{"formula": "CsHf2Ge2S2", "sg": "I4/mmm", "xc": "r2SCAN+rVV10", "average volume per atom [Å^3/atom]": 21.1}
{"formula": "Sr9Lu3ScGa2O18", "sg": "P-3c1", "case": "gap: HSE06, wavelength: 589, thickness: 500", "xc": "r2SCAN", "computed Kane parameter Ep for the transition across the lowest direct bandgap [eV]": 1.63}
{"formula": "AgCuIn2Te2Se2", "sg": "C2", "xc": "r2SCAN+rVV10", "crystallographic density Dx [g/cm³]": 5.91, "formation energy with respect to competing phases [meV atom⁻¹]": 26, "cohesive energy [eV atom⁻¹]": 3.28}
{"formula": "PtGe2", "sg": "P21/c", "xc": "r2SCAN", "crystallographic density Dx [g/cm³]": 10.40, "formation energy with respect to competing phases [meV atom⁻¹]": 6, "cohesive energy [eV atom⁻¹]": 4.80, "density of states at the Fermi level [per eV per atom]": 0.33}
{"formula": "Lu3TiV7PO24", "sg": "P1", "xc": "HSE06", "total magnetic moment per atom [μ_B/atom]": 0.00}
{"formula": "Li2BeSiC2", "sg": "I-42d", "xc": "r2SCAN", "average volume per atom [Å^3/atom]": 8.3}
{"formula": "KRu4Rh4Ga6Bi2", "sg": "P4/mmm", "xc": "r2SCAN", "shear modulus G [GPa]": 41, "Young's modulus [GPa]": 102}
{"formula": "Cr2Mn7Si2B9", "sg": "Cmcm", "xc": "r2SCAN", "remark": "the magnetic order is undecided", "total magnetic moment per atom [μ_B/atom]": 0.02}
{"formula": "NbNi2Te3", "sg": "P2_1/m", "xc": "r2SCAN+rVV10", "total magnetic moment per atom [μ_B/atom]": 0.00}
{"formula": "BaThAs2", "sg": "R-3m", "case": "(10-14) facet, slab: large", "xc": "the study of adsorption in HSE06+D4 (starting from r2SCAN's structures)", "HSE06-D4 adsorption energy of CO [eV]": -0.63}
{"formula": "Tl3Cu2AlMo4O16", "sg": "I-42d", "case": "(110) facet, on: cation", "xc": "r2SCAN+U", "CO adsorption energy at a metal or metalloid cation site [eV]": -1.00, "H2O adsorption energy at a metal or metalloid cation site [eV]": -0.49, "ΔΔE_ads(CO − H2O) at a metal/metalloid ion site [eV]": -0.51}
{"formula": "tungstenite (WS2)", "sg": "P6_3/mmc", "xc": "r2SCAN", "r2SCAN electronic dielectric constant": 10.57, "measured": "WS2 (3R, R3m): electronic permittivity 6.8 (along c, 77 K, derived from reflectance at 0.83 um, liquid-nitrogen temperature)"}